First-principles data

Calculations on ordered In<sub>0.5</sub>Ga<sub>0.5</sub>O (P6<sub>3</sub>/mmc) with DFT (LDA) yield a density of 7.301 g/cm³, a mean distance to the nearest neighbour of 2.046 Å, a lattice constant a of 2.963 Å, a lattice constant c of 12.95 Å and a mean distance from the In site to its 2 nearest neighbours of 2.232 Å.